{"compound": "Ti3WAl2C2(11-20) surface", "space_group": "P3m1", "system": "7.5 Å film", "method": "HSE03", "remark": "doubtful: it includes the strain energy of another functional's geometry", "surface energy [J m-2]": 2.75}
{"compound": "Zr4NiCu(100) surface", "space_group": "I422", "system": "6.5 Å film", "method": "HISS", "remark": "doubtful: it includes the strain energy of another functional's geometry", "surface energy [J m-2]": 1.88}